Within r²SCAN+U, cubic ZrFeSr2O6 (space group Fm-3m, No. 225) is found to have a colour CIELAB (L*) of 32, a colour CIELAB (a*) of 6, a colour CIELAB (b*) of -15 and a colour CIELAB (C*) of 17.